DFT results

1. WRh3/BP (001) interface: r²SCAN areal energy density of the interface 1.33 J m-2
2. I-42d CdGeAs2(101) on I-42d CdSnP2(101), fit 2: r2SCAN+rVV10 (remark: not checked against measurements) ΔEv (CdGeAs2 relative to CdSnP2) 0.35 eV, ΔEc (CdGeAs2 relative to CdSnP2) -0.36 eV
3. Ta(110) on B-ended NbB2(0001) (aluminium diboride structure): r2SCAN+rVV10 equilibrium interfacial distance d0 1.70 Å
4. TiSi on AlGaAs2(001): r²SCAN areal energy density of the interface 0.81 J m-2
5. a-ZrO2 covered by crystalline Ru, interfacial oxygen 2 nm⁻²: r2SCAN with HSE06 band edges (remark: a learned potential made the glass; doubtful) hole injection barrier 3.317 eV
6. In0.6875Al0.3125Sb–In0.5Al0.5Sb heterointerface, coherently strained to (110)-oriented In0.5Al0.5Sb: HSE06+SOC ΔEc (In0.5Al0.5Sb relative to In0.6875Al0.3125Sb) 0.164 eV, ΔEv (In0.6875Al0.3125Sb relative to In0.5Al0.5Sb) 0.153 eV, calculated energy gap of In0.6875Al0.3125Sb 0.682 eV, calculated energy gap of In0.5Al0.5Sb 0.999 eV
7. film of InSe (0001) [P63/mmc] on rhombohedral Ba2PCl (0001): r2SCAN+rVV10 work of separation per unit area 0.15 J m-2, shortest interatomic distance across the interface 3.15 Å, interface dipole Δ 0.29 eV
8. cubic Ge (100)/cubic Si (100) stack, lattice match 2: HSE06 ΔEv (Ge relative to Si) 0.72 eV; vs observed: the interface of Si with Ge: valence band offset = 0.4 eV (Ge's edge is the higher, inferred from common Al2O3 conduction band reference, not a direct heterojunction, internal photoemission)
9. BiAl0.25Sc0.75O3–AgNbO3 heterointerface, coherently strained to (001)-oriented SrTiO3: a dielectric-dependent hybrid+SOC ΔEv (BiAl0.25Sc0.75O3 relative to AgNbO3) 0.002 eV, calculated energy gap of BiAl0.25Sc0.75O3 3.411 eV, calculated energy gap of AgNbO3 2.178 eV
10. Co(0001) on CdF2(111) (fluorite structure): r2SCAN+rVV10 with HSE06 band edges electron injection barrier 0.78 eV
11. HfRh/AlN (10-10) interface: r²SCAN areal energy density of the interface 1.66 J m-2
12. Zn substituting for Ga at the As-terminated ErAs(001)/GaAs(001) interface, 1.56×10¹⁴ atoms/cm²: HSE06 (remark: the Fermi level reaches a band edge; a coarse k-mesh; an idealized interface; the same calculation in r2SCAN failed its lab check on Si and Ge) ΔΦBn (doped − undoped) 0.01 eV
13. film of tetragonal WSi2 (101) on tetragonal AgGaTe2 (110): r2SCAN+rVV10 (remark: this method failed a lab check: work of separation) work of separation per unit area 1.26 J m-2
14. Pt2Si/4H-SiC (000-1) interface: r²SCAN areal energy density of the interface 1.45 J m-2
15. Ti (0001)/Sr-terminated SrHfO3 (101) interface: r2SCAN+rVV10 (remark: this method failed a lab check: a work of adhesion's change between two substrates) interface separation energy 1.63 J m-2, metal–substrate work of adhesion Wa (not exceeding 2σ_metal) 1.63 J m-2, θc 109 degrees
16. cubic MgCu2 (110) on top of tetragonal InGaAs2 (100) [zincblende (110)]: r2SCAN+rVV10 with HSE06 band edges (remark: this method failed a lab check: a barrier's change between two metals on one substrate) electron injection barrier -0.09 eV, hole injection barrier 0.65 eV